First-principles data

PBEsol ΔSCF on r2SCAN+rVV10 geometries run on pristine am-InGaZnO4 surface, surface Ga atom (bonded to H and 3 O; 1.9 Å below the adsorbate-free surface's top heavy atom) beside reacted SiH(NMe2)3 (split into C6H18N3Si (on O and Zn) and H (on Ga)), surface coverage 0.86 nm⁻² (remark: its lab check passed, but had no case like this; one small patch, and a learned potential made the glass; its calibration, in a metal, may not carry over; other products may be lower) finished: core-level Ga 2p3/2 binding energy (from the vacuum level of the adsorbate-free surface, calibrated to one measured line) = 1122.64 eV